First-principles data

According to r2SCAN+rVV10 with HSE06 band edges, Ni(001) on top of HfSiO4(100) (zircon type) has an n-SBH of 2.79 eV.
At the r2SCAN+rVV10 with HSE06 band edges level, tetragonal YSi2(103) on a monoclinic AlNbO4(001) substrate (remark: this method failed a lab check: a barrier's change between two metals on one substrate) shows an n-SBH of 0.46 eV and a p-SBH of 4.66 eV.
At the r2SCAN+rVV10 with HSE06 band edges level, P63/mcm Hf5Si3(10-10) on Cmcm Gd3NbO7(100) (remark: this method failed a lab check: a barrier's change between two metals on one substrate; 4f levels left out) shows an n-SBH of 0.35 eV and a p-SBH of 3.91 eV.
According to r2SCAN+rVV10 with HSE06 band edges, cubic HoTl(111) on an orthorhombic Ag2GeO3(010) substrate (remark: this method failed a lab check: a barrier's change between two metals on one substrate; 4f levels left out) has an n-SBH of -0.32 eV and a p-SBH of 1.56 eV.
According to r2SCAN with HSE06 band edges, a Zr2Ga contact on β-Ga2O3(100) (remark: this method failed its lab check) has an n-SBH of 0.12 eV and a p-SBH of 4.06 eV.
According to r2SCAN+rVV10 with HSE06 band edges, Ta(110) on SrHfO3(001) (orthorhombic perovskite structure) has an n-SBH of 1.46 eV.
According to r2SCAN with HSE06 band edges, a NbPd3 contact on Cd2SeTe(001) (remark: this method failed its lab check) has an n-SBH of 0.24 eV and a p-SBH of 0.86 eV.
According to r2SCAN with HSE06 band edges, a RhGe contact on Cd2SeTe(001) (remark: this method failed a lab check: a barrier's change between two contacts on one III–V crystal; this method failed a lab check: a barrier's change between two nitrides or other such compounds on Si or Ge) has an n-SBH of 0.14 eV and a p-SBH of 0.95 eV.
At the r2SCAN with HSE06 band edges level, a ZrN contact on 3C-SiC(110) (remark: this method failed its lab check) shows an n-SBH of 0.51 eV and a p-SBH of 1.71 eV.
According to r2SCAN with hybrid band edges, amorphous Ti0.7Mg0.3O1.7 on In2AsP (remark: a learned potential made the glass; this method failed its lab check) has an electron injection barrier of 2.041 eV and a hole injection barrier of 2.195 eV.
According to r2SCAN with HSE06 band edges, an YGa2 contact on Si(110) (remark: this method failed its lab check) has an n-SBH of 0.41 eV and a p-SBH of 0.71 eV.
At the r2SCAN with HSE06 band edges level, Sc3CoC4 on 4H-SiC(000-1) (remark: this method failed its lab check) shows an n-SBH of 0.90 eV and a p-SBH of 2.24 eV.
According to r2SCAN+rVV10 with HSE06 band edges, cubic VH2(110) on a tetragonal GeO2(110) substrate (remark: this method failed a lab check: a barrier's change between two metals on one substrate) has an n-SBH of 0.75 eV and a p-SBH of 3.00 eV.
At the DFT-r2SCAN level, TiSi(111)/Si(001) interface with Sc substituted for Ti (1.12·10¹⁴ at./cm²) (remark: an idealized interface; this method failed its lab check) shows a Schottky barrier height for electrons of 0.39 eV and a p-type SBH of 0.39 eV.
At the r2SCAN+rVV10 with HSE06 band edges level, cubic TmAu(110) on an orthorhombic CaPtO3(110) substrate (remark: this method failed a lab check: a barrier's change between two metals on one substrate; 4f levels left out) shows an n-SBH of 2.19 eV and a p-SBH of 0.92 eV.
At the r2SCAN with HSE06 band edges level, a Mo3Ga contact on InP(001) (remark: this method failed its lab check) shows an n-SBH of 0.28 eV and a p-SBH of 1.06 eV.
At the r2SCAN with HSE06 band edges level, a Pt2Te3 contact on c-BN(110) (remark: this method failed its lab check) shows an n-SBH of 2.54 eV and a p-SBH of 3.24 eV.
According to r2SCAN+rVV10 with HSE06 band edges, P63/mmc Ti2AlC(0001) on Pnma BaCu2Se2(100) (remark: this method failed a lab check: a barrier's change between two metals on one substrate) has an n-SBH of 0.62 eV and a p-SBH of 1.07 eV.
At the r2SCAN with HSE06 band edges level, an Y contact on GaN(0001) (remark: this method failed its lab check) shows an n-SBH of 0.81 eV and a p-SBH of 2.34 eV.
According to r2SCAN+rVV10 with HSE06 band edges, Zn(0001) on top of Al2O3(0001) (corundum structure) has an n-SBH of 5.14 eV.
At the r2SCAN with HSE06 band edges level, an Yb3Si5 contact on ZnSe(001) (remark: this method failed a lab check: a barrier's change between two contacts on one III–V crystal; this method failed a lab check: a barrier's change between two nitrides or other such compounds on Si or Ge) shows an n-SBH of 0.73 eV and a p-SBH of 1.56 eV.
At the r2SCAN with HSE06 band edges level, a Zr3Cu4Si2 contact on InGaAs2(110) (remark: this method failed its lab check) shows an n-SBH of -0.29 eV and a p-SBH of 0.80 eV.
According to r2SCAN with HSE06 band edges, a PdSb contact on ZnO(0001) (remark: this method failed its lab check) has an n-SBH of 0.12 eV and a p-SBH of 2.38 eV.
At the r2SCAN with HSE06 band edges level, Ru2Si on Si(110), with segregated Be (remark: this method failed its lab check) shows an n-SBH of 0.55 eV and a p-SBH of 0.57 eV.